Simulation summary

rigid-ion Morse (force field) run on monoclinic ordered Mg0.6Zn0.4O(100) slab (space group C2/m), 4.3 Å slab finished: γ_surf = 2.91 J/m^2
vdW-DF-cx run on L12 FePt3(111) slab, 6.7 Å slab (remark: not the ground state; doubtful: it includes the strain energy of another functional's geometry) finished: γ_surf = 2.25 J/m^2
GGA-PBE run on Ga4PAs2Sb (space group Cm), (010) surface, 8.2 Å film finished: γ_surf = 0.49 J/m^2
r²SCAN+rVV10 run on rutile vanadium dioxide(100) slab (space group P4_2/mnm), 11.4 Å slab (remark: doubtful: it includes the strain energy of another functional's geometry) finished: γ_surf = 1.00 J/m^2
GGA-PBE run on PbFCl-type BaFI(100) slab, 9.2 Å slab finished: γ_surf = 0.35 J/m^2
r²SCAN run on cubic CuY(110) slab (space group Pm-3m), 7.3 Å slab finished: γ_surf = 1.22 J/m^2
GGA-PBEsol run on Ce2NAs (space group R-3m), (11-20) surface, 3.8 Å film finished: γ_surf = 1.06 J/m^2
r²SCAN run on cryolite-type Cl6Na3Sc(010) slab, 3.6 Å slab (remark: doubtful: it includes the strain energy of another functional's geometry) finished: γ_surf = 0.41 J/m^2
GGA-PBE run on rock-salt PbTe (space group Fm-3m), (110) surface, 9.1 Å film (remark: doubtful: it includes the strain energy of another functional's geometry) finished: γ_surf = 0.21 J/m^2
GGA-PBEsol run on orthorhombic AlAs3BIn(100) slab (space group Imm2), 9.6 Å slab finished: γ_surf = 0.59 J/m^2
EAM (force field) run on monoclinic Al6Cu(100) slab (space group C2/m), 13.3 Å slab finished: γ_surf = 1.12 J/m^2
optB86b-vdW run on rutile titania(100) slab (space group P4_2/mnm), 7.0 Å slab (remark: doubtful: it includes the strain energy of another functional's geometry) finished: γ_surf = 1.13 J/m^2; vs measured: TiO2 (rutile, P42/mnm): mean surface energy 2.2 J/m² (calorimetry)
PET-OMAD-S (machine-learned potential) run on orthorhombic Cd3SSeTe(100) slab (space group Imm2), 8.9 Å slab finished: γ_surf = 0.30 J/m^2
GGA-PBEsol run on monoclinic ordered Zr0.5Ti0.5Si0.5Ge0.5(010) slab (space group P2_1/m), 5.6 Å slab finished: γ_surf = 1.85 J/m^2
MACE-MPA-0 (machine-learned potential) run on monoclinic ordered Si2.5Ge1.5C(010) slab (space group Cm), 5.3 Å slab (remark: doubtful: the cell's symmetry or starting geometry may have kept it from a lower structure) finished: γ_surf = 0.91 J/m^2
GGA-PBE run on tetragonal GeLaPt(110) slab (space group I4_1md), 6.1 Å slab finished: γ_surf = 0.97 J/m^2
r²SCAN run on Cu3Al (space group P21/m), (010) surface, 8.1 Å film (remark: doubtful: it includes the strain energy of another functional's geometry) finished: γ_surf = 1.68 J/m^2
MS2 run on MnNiTe2 (space group P-3m1), (10-10) surface, 10.4 Å film (remark: doubtful: it includes the strain energy of another functional's geometry) finished: γ_surf = 0.45 J/m^2
GGA-PBE run on trigonal divanadium carbide(10-10) slab (space group P-3m1), 9.9 Å slab (remark: doubtful: it includes the strain energy of another functional's geometry) finished: γ_surf = 3.42 J/m^2
r²SCAN run on rhombohedral ordered ZnS0.5Se0.5(11-20) slab (space group R3m), 7.9 Å slab (remark: doubtful: it includes the strain energy of another functional's geometry) finished: γ_surf = 0.45 J/m^2
GGA-PBE run on CaGa2GeTe (space group P63mc), (11-20) surface, 4.2 Å film finished: γ_surf = 0.49 J/m^2
GGA-PBEsol run on orthorhombic Nb3Zr(010) slab (space group Cmmm), 7.2 Å slab finished: γ_surf = 1.99 J/m^2
DFT-LDA run on trigonal lithium calcium aluminum fluoride(11-20) slab (space group P312), 10.0 Å slab (remark: doubtful: it includes the strain energy of another functional's geometry) finished: γ_surf = 0.90 J/m^2
GGA-PBE run on Hf4CP4 (space group I4/mmm), (100) surface, 9.1 Å film (remark: doubtful: it includes the strain energy of another functional's geometry) finished: γ_surf = 0.76 J/m^2